Calculated properties

Q: What does ωB97M-V/C-PCM//B3LYP-D4 give for the aqueous-phase reaction between HF and SiF₃(OGe(OH)₃) producing SiF₄ and Ge(OH)₄ (undissociated molecules at 1 mol/L in pure water, no explicit solvent) (remark: checked against only a few measurements)?
A: The reaction free energy at 25 °C is -12.3 kJ mol⁻¹.

Q: What does r2SCAN-D4//ωB97X-D3(BJ) give for Cl⁻ production by DEA to gas-phase TiCl₃(NSi₂H₆) with TiCl₂(NSi₂H₆) as the neutral fragment (remark: not checked against measurements)?
A: The thermochemical threshold at 0 K is 0.76 eV.

Task: estimate the r2SCAN-D4//ωB97X-D3(BJ) result for the gas-phase dissociation Co(acac)2 → Co(acac) + acac (acac: acetylacetonato) (remark: not checked against measurements).
Answer: 0 K bond dissociation energy 4.52 eV

Q: What does PBEsol ΔSCF on r2SCAN+rVV10 geometries give for a Hf atom (in C6H18HfN3; bonded to 3 N, and to 3 Al of the surface) of the adsorbed product of the step Hf(NMe2)4 → Hf(NMe2)3* + NMe2* on bare Al(111) (coverage 0.91 per nm²) (remark: its lab check passed, but had no case like this; its calibration, in a metal, may not carry over; the product may have lower forms; less sure for a transition metal in a compound)?
A: The binding energy of the Hf 4f7/2 photoemission line (zero at the Fermi level, calibrated using one measured line) is 15.15 eV.